niobium trialuminide in I4/mmm, chemical (antisite) disorder, tetragonal D022, degree of long-range order 0.89 on a scale from 0 for random to 1 for ordered / GGA-PBEsol / RMS atomic displacement from lattice sites 0.05 Å / largest principal strain against the perfect crystal at equal volume (in any cell, uncertain by up to 2 points) 1.2 %
gas-phase reaction HCOOH → HCO + OH / a collision-limit estimate on ωB97M-V//PBE0-D3(BJ) with Lindemann falloff (remark: not checked against measurements) / log10 of an upper bound on the rate constant in s⁻¹ at 300 °C, in 100 Pa of N2 -27.3